First-principles data

| compound | space group | case | theory | result |
|---|---|---|---|---|
| Ca3MoO6 | R-3 | interstitial Cl | the study of a defect (r2SCAN, against HSE06's band edges) | defect formation energy at mid-gap under the most favorable growth conditions 3.62 eV; formation energy of the interstitial with the Fermi level at midgap, referenced to the pure element 2.00 eV |
| Ga2BiP | I-42d | interstitial Ga | the study of a defect (r2SCAN+rVV10, against HSE06's band edges) | defect formation energy at mid-gap under the most favorable growth conditions 1.88 eV; formation energy of the interstitial with the Fermi level at midgap, referenced to the pure element 1.88 eV |
| Ba2Cu2S3 | C2/m | Ni_i | the study of a defect (r2SCAN+rVV10, against HSE06's band edges) | defect formation energy at mid-gap under the most favorable growth conditions 1.36 eV; formation energy of the interstitial with the Fermi level at midgap, referenced to the pure element 1.17 eV |
| Cu2HgGeTeS3 | Cm | Ti_Cu | the study of a defect (r2SCAN, against HSE06's band edges) | defect formation energy at mid-gap under the most favorable growth conditions 1.76 eV |
| cubic indium oxide | - | Br_i | the study of a defect (r2SCAN, against HSE06's band edges) | defect formation energy at mid-gap under the most favorable growth conditions 5.46 eV; formation energy of the interstitial with the Fermi level at midgap, referenced to the pure element 4.38 eV |
| AgMg2GaTe4 | I-42m | K_i | the study of a defect (r2SCAN+rVV10, against HSE06's band edges, with one trapped carrier's self-interaction removed) | defect formation energy at mid-gap under the most favorable growth conditions 2.16 eV; formation energy of the interstitial with the Fermi level at midgap, referenced to the pure element 0.01 eV |
| Cs2LiAsO4 | Cmc21 | interstitial H | the study of a defect (r2SCAN, against HSE06's band edges) | defect formation energy at mid-gap under the most favorable growth conditions 1.25 eV |
| ordered Cd0.8Zn0.2S | R3m | Li_Cd | the study of a defect (r2SCAN, against HSE06's band edges) | defect formation energy at mid-gap under the most favorable growth conditions 0.29 eV |